Simulation summary

## MgNiO3 (#62)
r2SCAN+U results
remark: has imaginary modes
largest imaginary phonon frequency: -45 cm-1
max. phonon frequency: 696 cm-1
highest Γ-point LO phonon wavenumber: 696 cm-1

## ScRu6P4 (#187)
r2SCAN meta-GGA results
rms vibrational amplitude of scandium along a single axis at T = 0 K: 0.050 Å
rms vibrational amplitude of ruthenium along a single axis at T = 0 K: 0.032 Å
rms vibrational amplitude of phosphorus along a single axis at T = 0 K: 0.043 Å

## Cd2Sn2SbAs3 (#5)
r2SCAN+rVV10 results
atomic volume: 29.5 Å³/atom

## TaS3 (tantalum trisulfide) (#11)
r2SCAN+rVV10 results
rms vibrational amplitude of tantalum along a single axis at T = 298 K: 0.069 Å
rms vibrational amplitude of sulfur along a single axis at T = 298 K: 0.083 Å

## MgAl2Se4 (R-3m)
HSE06 hybrid DFT results
high-frequency relative permittivity: 5.20
refractive index n: 2.28
birefringence Δn: 0.069
normal-incidence reflectance below the band gap: 0.152
electronic polarisability: 23.4 Å³ per formula unit

## LiNb2O5 (Cmcm)
r2SCAN meta-GGA results
pressure coefficient of the highest-frequency mode: 3.9 cm-1/GPa
−∂ln ν/∂ln V for the topmost phonon mode: 0.64
min. Grüneisen γ (modes ≥ 50 cm-1): -0.8
modulus of volume elasticity: 129 GPa

## AuGeSiP3 (#8), at T = 600 K
r2SCAN meta-GGA results
median mean free path of heat-carrying phonons: 56 nm
median heat-carrier speed: 2.7 km/s
median relaxation time τ of the heat carriers: 21 ps

## ordered Cd0.5Zn0.5Te (#8)
r2SCAN+rVV10 and r2SCAN results
remark: signs depend on the cell's orientation
piezoelectric strain constant d31: 0.2 pC/N
piezoelectric strain constant d32: -0.5 pC/N
piezoelectric strain constant d33: 0.2 pC/N
piezoelectric strain constant d35: -1.2 pC/N

## Ta3N5 (Cmcm)
r2SCAN meta-GGA results
specific heat c at room temperature: 0.237 kJ/(kg K)

## PbZr3O7 (#11), n-type carriers
HSE06 with spin–orbit coupling results
maximum S²σ/τ at room temperature: 4.2 ×10¹⁰ W/(m K² s)
maximum S²σ/τ at 600 K: 8.3 ×10¹⁰ W/(m K² s)
maximum S²σ/τ at 900 K: 11 ×10¹⁰ W/(m K² s)

## ZnInAsSe (#160)
r2SCAN and r2SCAN+rVV10 results
high-frequency relative permittivity: 9.00
ionic dielectric constant: 3.36
refractive index n: 3.00
birefringence Δn: 0.092
normal-incidence reflectance below the band gap: 0.250
electronic polarisability: 17.7 Å³ per formula unit

## Ag2CdGeS4 (#31)
r2SCAN with spin–orbit coupling results
remark: The undoped crystal's own electrons and holes change the coefficient by 10 μV/K or more up to 10¹⁸ per cm³ at 900 K, and the second set's often at heavier doping and lower temperature too. Those values hang on the gap, and on giving electrons and holes the same relaxation time. r2SCAN usually makes a gap too narrow. HSE06 gives these bands a gap of 1.75 eV
carrier concentration n = p in the undoped material at 600 K: 9.4e+14 cm⁻³
carrier concentration n = p in the undoped material at 900 K: 6.4e+16 cm⁻³